W3MoSSe7 [Pm], bismuth replacing selenium (Bi(Se)) (site 6 of 7), site fraction 1/14 by r2SCAN+rVV10 (remark: doubtful: the moment doesn't fit the electron count, so bands are partly filled on this k-mesh) => net spin moment of the cell 0.885 μB, largest spin moment on one atom 0.138 μB
Sr2Cu [I4/mcm], Ni substituting for Cu, 1 in 8 by r2SCAN => substitution energy 0.33 eV
Nb4VTl [Amm2] by PBEsol => calculated band gap 0.00 eV
HfFeB4 [Cmmm], nitrogen replacing boron (N(B)) (site 2 of 3), site fraction 1/16 by SG4 => density of states within about 0.4 eV of the Fermi level 0.371 states/eV per atom
Mg6MnO8 [Fm-3m] by PET-OMat-S (machine-learned potential) => bulk modulus 135 GPa
InAuSb2 [P3m1], (11-20) surface, 6.4 Å film by PBEsol+D3(BJ) (remark: doubtful: it includes the strain energy of another functional's geometry) => surface energy 0.54 J/m2
YZn2Ge2 [Cmcm] by PET-OMat-S (machine-learned potential) => volume 18.6 Å³/atom
LaMnRhGe2 [I-4m2] by PBEsol => density of states within about 0.4 eV of the Fermi level 0.693 states/eV per atom, largest spin moment on one atom 2.663 μB
YbRu2Si2 [I4/mmm] by PBEsol (remark: doubtful: the average over energy may be far from the value at the Fermi level itself, and can even change the other way) => density of states within about 0.4 eV of the Fermi level 3.154 states/eV per atom
FeCoRh2As4 [Cc] by r2SCAN => formation energy -0.28 eV/atom
Ba5As2 [C2/c], (001) surface, 4.3 Å film by HSE06 (remark: doubtful: it includes the strain energy of another functional's geometry) => surface energy 0.32 J/m2
BaRh2In(10-10) [R-3m], 4.0 Å thick by PBEsol => calculated band gap 0.00 eV
YZrCo2 [P4/mmm], (110) surface, 4.5 Å film by HSE06 => spin polarisation near the Fermi level 3.97 %
LiMgPtSb [F-43m], (110) surface, 4.6 Å film by r2SCAN => work function 3.47 eV
SrCa2PbTe4 [P2/m], neutral native strontium interstitial (Sr(i)), cell size N_atoms = 32 by r2SCAN => largest shift of a host atom 3.340 Å
Hf4CN3 [C2/m] by r2SCAN+SOC => density of states within about 0.4 eV of the Fermi level 0.255 states/eV per atom
Co4PdSe8 [I-4m2], zinc replacing cobalt (Zn(Co)), site fraction 1/8 by optB86b-vdW => density of states within about 0.4 eV of the Fermi level 0.631 states/eV per atom
InAl4N5 [I-4], germanium replacing nitrogen (Ge(N)) (next to 3 Al and 1 In), site fraction 1/20 by r2SCAN+D3(BJ)-ATM => net spin moment of the cell 1 μB, largest spin moment on one atom 0.231 μB
Bi4Sb2SeTe8, Cd substituting for Sb in a sheet, 1 in 4 by MVS (remark: doubtful) => work function 5.50 eV
MoCo8(001) [I4/mmm], 3.5 Å thick by HSE06 => net magnetic moment 1.81 μB/atom
Zr3Ti5N8 [F222], phosphorus replacing nitrogen (P(N)) (site 2 of 5), site fraction 1/16 by HISS => density of states within about 0.4 eV of the Fermi level 0.310 states/eV per atom
TaNi6Ga [P-6m2], neutral Ni vacancy (site 2 of 2), 24-atom cell, from the pure elements by optB88-vdW (remark: doubtful: it includes the strain energy of another functional's geometry) => formation energy 1.37 eV
Zr2CuTe4 [Fd-3m] by HSE03 => density of states within about 0.4 eV of the Fermi level 0.418 states/eV per atom
Co5CuGa4 [P4/mmm], (110) surface, 8.0 Å film by HSE12s => density of states within about 0.2 eV of the Fermi level 0.212 states/eV per atom, spin polarisation near the Fermi level 4.48 %, largest spin moment on one atom 1.911 μB
Na6TeSeH2 [Fm-3m] by r2SCANh => volume 19.5 Å³/atom
PdNi3 [R-3m] by PET-OMat-S (machine-learned potential) => shear modulus (Hill average) 80.00 GPa, Young's modulus (Hill average) 210.4 GPa, elastic constant C11 315.0 GPa, elastic constant C12 140.3 GPa, elastic constant C13 115.3 GPa, elastic constant C33 337.4 GPa
Sc2NiIn2Sn4(100) [Cmmm], 6.3 Å thick by PBEsol => density of states within about 0.2 eV of the Fermi level 0.777 states/eV per atom
NbW3S6Se2 [Imm2], neutral S vacancy (next to 1 Nb and 2 W), 24-atom cell by rev-vdW-DF2 => density of states within about 0.4 eV of the Fermi level 0.285 states/eV per atom
Ba2MgSbO6 [Fm-3m], silicon replacing antimony (Si(Sb)), site fraction 1/4 by r2SCAN => lattice constant a 8.134 Å, mean distance from the doped site to its 6 nearest neighbours 1.787 Å, change in volume per atom -2.196 %
Ba2LaTaO6 [R-3], sulfur replacing oxygen (S(O)), site fraction 1/18 by r2SCAN+D3(BJ)-ATM => substitution energy 2.66 eV
Ti5Mo(001) [P-1], 6.6 Å thick by r2SCAN => density of states within about 0.2 eV of the Fermi level 1.799 states/eV per atom
TiVAs(100) [P4/nmm], 8.9 Å thick by PBEsol => work function 4.05 eV